First-principles data

Task: estimate the PET-OMAD-S (machine-learned potential) result for AuCu2InSn4 (P-3m1).
Answer: compression modulus 68 GPa

Q: What does r2SCAN+rVV10 give for the (010) surface of Fe3Si4 (C2/m) (7.2 Å film)?
A: The near-Fermi-level density of states (DOS, window half-width ≈ 0.2 eV) is 0.585 states/eV per atom, the near-EF spin polarization is -25.14 % and the largest on-site spin moment is 2.537 μ_B.

Task: estimate the r2SCAN+rVV10 result for Cs substituting for Ba in NaBa3RuO6 (R-3c) (1 in 12) (remark: not the ground state).
Answer: total magnetization of the cell 11 μ_B and largest on-site spin moment 1.648 μ_B

Q: What does r²SCAN give for a (010) surface slab of In1 Nb2 Ti2 (about 11 Å thick (on the ordered crystal's own axes), with Al for the outermost In) (remark: doubtful)?
A: The magnetization M is 0.1 μB per atom.

Q: What does GGA-PBEsol give for a neutral Zn vacancy in TiAuZn2 (Fm-3m) (32-atom cell)?
A: The near-Fermi-level density of states (DOS, window half-width ≈ 0.4 eV) is 0.744 states/eV per atom.

Task: estimate the r2SCAN0 result for Ga8Te4Se3S (P1).
Answer: calculated largest energy gap near the Fermi level 1.588 eV and calculated energy of the lowest unoccupied state relative to the highest occupied state 1.588 eV

Task: estimate the BLYP+D3(BJ) result for the (11-20) surface of InGa2AlP4 (P3m1) (5.9 Å film).
Answer: ionisation energy 5.2 eV

Q: What does r²SCAN give for the (110) face of Au1 Cu3 Pd2 (P4/mmm) (4.3 Å film)?
A: The calculated bandgap energy is 0.0 eV.

Q: What does HSE give for Ba3 Mo1 O6 (P2₁/c)?
A: The unit-cell parameter a is 6.109 angstrom, the b-axis length is 6.282 angstrom and the c is 10.59 angstrom.

Q: What does PET-OMAD-S+D3(BJ) (machine-learned potential) give for Al1 As1 In3 P2 Sb1 (Ima2)?
A: The compression modulus is 63 GPa.

Task: estimate the SevenNet-l3i5 (machine-learned potential) result for Au4 La2 Li1 Mg1 Zn4 (C2/m).
Answer: formation energy per atom -0.6 eV/atom

Task: estimate the r²SCAN result for a Ta dopant on a Mo site (Ta_Mo) (site 1 of 2) in Hg2 Mo2 O7 (P1̄) (1 in 8).
Answer: unit-cell parameter a 7.100 angstrom, b-axis length 7.181 angstrom, c 8.224 angstrom, average distance from the impurity site to the 4 nearest atoms 1.911 angstrom and change in average atomic volume -1.265 %

Task: estimate the r²SCAN result for a neutral La antisite on the Zn site (La_Zn) in Ga1 La3 Zn2 (Cmmm) (24-atom cell, from the pure elements).
Answer: ΔEf 1.0 eV

Q: What does GGA-PBEsol give for a Se dopant on a Te site (Se_Te) in Th3P4-type La₃Te₄ (1 in 16)?
A: The near-Fermi-level density of states (DOS, window half-width ≈ 0.4 eV) is 0.758 states/eV per atom.

Task: estimate the r2SCAN+D4 result for the (100) face of ordered In₀.₅Al₀.₅S (I4/mcm) (7.8 Å film).
Answer: calculated bandgap energy 0.2 eV

Task: estimate the DFT-LDA result for a neutral As vacancy defect (v_As) (site 2 of 6) in Al2 As6 B1 Ga3 (P3m1) (48-atom cell) (remark: doubtful: the moment doesn't fit the electron count, so bands are partly filled on this k-mesh).
Answer: total magnetization of the cell 0.778 μ_B and largest on-site spin moment 0.042 μ_B

Q: What does MACE-MPA-0 (machine-learned potential) give for a neutral I antisite on the Cu site (I_Cu) in Cu1 I3 (P1̄) (32-atom cell, Cu-rich)?
A: The ΔEf is 0.7 eV.

Task: estimate the GGA-PBEsol result for the (110) face of Cr1 Mn1 Ti1 V1 (F4̄3m) (8.2 Å film).
Answer: E_surf 2.9 J m-2

Task: estimate the r2SCAN+SOC result for the (112̄0) face of Pd4 Sc2 Y1 Zn1 (R3̄m) (4.6 Å film).
Answer: near-Fermi-level density of states (DOS, window half-width ≈ 0.2 eV) 0.622 states/eV per atom

Q: What does LAK give for a Ca dopant on a Mo site (Ca_Mo) in wolframite-type nickel molybdate (25% Ca) (remark: not the ground state)?
A: The total magnetization of the cell is 4 μ_B and the largest on-site spin moment is 1.030 μ_B.

Q: What does AM05 give for the (110) surface of Sc2RuCo (Fm-3m) (6.6 Å film)?
A: The work function φ is 3.6 eV.

Task: estimate the r²SCAN result for the (110) face of ordered Sn₀.₄Ge₀.₂Si₀.₄ (C2/m) (8.2 Å film, hydrogen-capped).
Answer: ionisation energy 4.9 eV

Q: What does r²SCAN give for cubic BaFeO₃ (Pm3̄m)?
A: The near-Fermi-level density of states (DOS, window half-width ≈ 0.4 eV) is 0.166 states/eV per atom and the largest on-site spin moment is 3.354 μ_B.

Task: estimate the r²SCAN result for Al1 As2 In2 P1 (P3̄m1).
Answer: near-Fermi-level density of states (DOS, window half-width ≈ 0.2 eV) 0.465 states/eV per atom